First-principles data

r2SCAN+rVV10 predicts that trigonal Mo2Se (P-3m1) (with the lattice vectors of Bi2Se) has an average nearest-neighbour interatomic distance of 2.529 Å and a mean first-shell distance at the Mo site of 2.665 Å.